Calculated properties

Calculations on NbNaO<sub>3</sub> (P4mm, #99) (+3.6% shear, axes [001] and [110]) with DFT-r2SCAN yield a theoretical VBM–CBM gap of 2.4 eV. When unstrained NbNaO3 (Pbcm) is measured, the band gap is 3.4 eV (photoconductivity).
With DFT-PBEsol, we obtain for CuNiLa<sub>2</sub>Si<sub>4</sub> (Amm2, #38) (under biaxial strain of -1.2% in the (001) plane) a theoretical VBM–CBM gap of 0.0 eV.